With r2SCAN+rVV10, we obtain for CuNb2Te4 (P21/m) a ρ_calc of 7.40 g/cm3, a cohesive energy of the solid of 4.41 eV/atom and a DOS at EF of 0.416 per eV per atom.